rock-salt zirconium nitride, boron at the nitrogen position, doped with 6.25% boron
functional: PBEsol
lattice constant a: 4.573 Å
mean distance from the doped site to its 6 nearest neighbours: 2.296 Å
change in volume per atom: 1.188 %

rock-salt yttrium phosphide
functional: LDA
theoretical band gap: 0.00 eV
measured: band gap 1.0 eV

Mn2Co21B6 (space group Fm-3m), iron at the cobalt position (12-fold site), 1 in every 21 substituted
functional: PBEsol
largest spin moment on one atom: 2.582 μB

zinc-blende gallium nitride (space group F-43m), (110) surface, thickness t = 9.6 Å
functional: r2SCAN
electron affinity: 4.20 eV
measured: GaN (P63mc): electron affinity 4.1 eV

tetragonal hafnium oxide, (100) surface, thickness t = 8.9 Å
functional: optB88-vdW
electron affinity: 2.25 eV
measured: HfO2 (phase not stated): electron affinity 2.7 eV

ordered Cd0.2Zn0.8O (space group Cm), neutral zinc vacancy defect (site 2 of 4), 30 atoms per supercell
functional: PBEsol
mean outward shift of the defect site's first shell of neighbours: 0.245 Å
largest shift of a host atom: 0.272 Å

diamond (carbon), (110) surface, H-capped slab of thickness 3.8 Å
functional: r2SCAN
electron affinity: 0.70 eV

trigonal Te (space group P3121), neutral H interstitial, 27-atom cell, from the pure elements
functional: PBEsol+D3
remark: doubtful: it includes the strain energy of another functional's geometry
formation energy: 0.68 eV

In2GaAsSb2 (space group Pmn21)
functional: B3LYP
remark: doubtful
theoretical widest gap near the Fermi level: 0.287 eV
theoretical gap between filled and empty levels: 0.287 eV

NiAg2Al3 (space group P4/mmm), (110) surface, 6.3 Å film
functional: PET-OMat-S (machine-learned potential)
surface energy: 1.00 J/m2

Cd6S5Se (space group P3m1), arsenic at the sulfur position (site 5 of 5), doped with 6.67% arsenic
functional: PBEsol
lattice constant a: 4.161 Å
lattice constant c: 20.44 Å
mean distance from the doped site to its 4 nearest neighbours: 2.574 Å
change in volume per atom: 0.665 %

SnPt2S6, As substituting for S (next to 1 Pt and 2 Sn) in a sheet, 1 in 18
functional: HSE03
remark: doubtful
theoretical widest gap near the Fermi level: 0.881 eV
theoretical gap between filled and empty levels: 0.458 eV
net spin moment of the cell: 1 μB
largest spin moment on one atom: 0.250 μB

Hf2TiNbO8 (space group I-4m2)
functional: PBE
magnetic moment: 0.08 μB/atom

TiW2 (space group Fmmm), (100) surface, 9.5 Å film
functional: PBE
density of states within about 0.2 eV of the Fermi level: 1.185 states/eV per atom

tetragonal potassium bifluoride, (100) surface, thickness t = 13.7 Å
functional: PET-OMAD-S (machine-learned potential)
surface energy: 0.21 J/m2

hexagonal diamond Si (space group P63/mmc), In substituting for Si, 1 in 36
functional: PBEsol
theoretical gap between filled and empty levels: 0.000 eV

InB5Al2N8 (space group I-4m2), neutral In-on-Al antisite, 32-atom cell, from the pure elements
functional: PET-OMat-S+D3(BJ) (machine-learned potential)
formation energy: 4.93 eV

ZB gallium arsenide, (110) surface, thickness t = 14.2 Å
functional: PBE
ionization potential: 4.91 eV
measured: ionisation energy 5.5 eV (zinc blende, single crystal, (110) face, cleaved in UHV)

Ti2CN (space group R-3m), P substituting for C, 1 in 7
functional: PBE
density of states within about 0.4 eV of the Fermi level: 0.329 states/eV per atom

AuAg9InBi (space group Amm2)
functional: PET-MAD-S 1.6 (machine-learned potential)
shear modulus (Hill average): 20.08 GPa
Young's modulus (Hill average): 55.63 GPa
highest zone-centre vibration of the computed cell: 141.7 cm⁻¹
Poisson's ratio (Hill average): 0.385
longitudinal speed of sound in a polycrystal: 3.131 km/s
transverse speed of sound in a polycrystal: 1.352 km/s

FeB-type hafnium monosilicide, (100) surface, thickness t = 6.8 Å
functional: PBEsol
work function: 2.95 eV

GeTe (germanium telluride), gallium at the germanium position in a sheet, doped with 25% gallium
functional: PBEsol
height between the outermost atoms: 3.184 Å
mean distance from the doped site to its 5 nearest neighbours: 2.908 Å
change in area per atom: -3.299 %

Hf2ZrTiN4Br4 (space group Fmm2)
functional: HSEsol
theoretical band gap: 2.45 eV

CaBi2 (space group Cmcm), (001) surface, 9.0 Å film
functional: r2SCAN
mean distance to the nearest neighbour: 3.125 Å
distance between the film's outermost nuclei: 6.940 Å
shortest distance between two atoms: 3.014 Å